Calculated properties

Q: What does PBEsol give for GdScO₂ (space group R3̄m) (at a pressure of 8 GPa)?
A: The change in volume is -5.948 %.

Task: estimate the r2SCAN result for Cs₂PbF₆ (space group P3̄m1) (at a pressure of 4.5 GPa).
Answer: change in volume -11.83 %

Q: What does r2SCAN give for Mg2HgZnS4 (space group P3m1) (at 2 GPa)?
A: The change in volume is -2.955 %.

Task: estimate the r2SCAN result for In₂Al₃P₂Sb₃ (space group R3m) (at a pressure of 0.5 GPa).
Answer: change in volume -0.842 %

Q: What does r2SCAN give for ScInGaN₃ (space group P3m1) (at a pressure of 12 GPa)?
A: The change in volume is -5.009 %.

Task: estimate the HSE06 result for Ga₄NAs₂Sb (space group I4̄2m) (at a pressure of 1.5 GPa).
Answer: change in volume -1.690 %

Q: What does r2SCAN give for GaAlSb₂ (space group R3m) (at a pressure of 1 GPa)?
A: The change in volume is -1.739 %.

Q: What does r2SCAN give for Ge₄SSeTe₂ (space group R3m) (at a pressure of 3 GPa)?
A: The change in volume is -7.589 %.

Task: estimate the HSE06 result for CdZn₂Se₃ (space group P3m1) (at a pressure of 3 GPa).
Answer: change in volume -4.646 %

Q: What does r²SCAN+D3(BJ) give for NbWSSe₃ (space group P3m1) (at a pressure of 2 GPa)?
A: The change in volume is -3.794 %.

Q: What does r2SCAN give for CuIn₂PSe₂ (space group I4̄m2) (at a pressure of 4 GPa)?
A: The change in volume is -5.373 %.

Task: estimate the r2SCAN result for ZnV2O6 (space group Amm2) (at 8 GPa).
Answer: change in volume -9.716 %

Task: estimate the r2SCAN result for NaAlAsH (space group P63mc) (at 12 GPa).
Answer: change in volume -19.37 %

Q: What does r²SCAN+D3(BJ) give for Ga₄Te₃Se (space group P3m1) (at a pressure of 4.5 GPa)?
A: The change in volume is -10.90 %.

Task: estimate the HSE06 result for TiSiC2 (space group P3m1) (at 12 GPa).
Answer: change in volume -5.697 %

Q: What does r2SCAN give for Al₃As₂Sb (space group I4̄m2) (at a pressure of 4 GPa)?
A: The change in volume is -5.112 %.